Calculated properties

Crystal  Space group  System  Functional  Remark  Result
TS2 structure for aqueous-phase Zr–O scission of ZrF3-OZr(OH)3 (a molecular model of ZrO2) by the HF2⁻ anion  -  3 further explicit waters, etchant at 1 mol/L, a path on which the metal first binds the new group; at this point: Zr-F forms and Zr-O breaks  B3LYP-D4/C-PCM  -  Zr-O distance (bond to the leaving group) 2.009 Å; magnitude of the imaginary frequency 114 cm-1; Zr-F distance (forming bond) 2.843 Å; angle between the forming bond and the bond to the leaving group 79 degrees
hexagonal Al1 C1 Ti2  P63/mmc  interstitial vanadium atom  optB86b-vdW on r2SCAN geometries  not checked against measurements  solution energy (against bulk V) 2.19 eV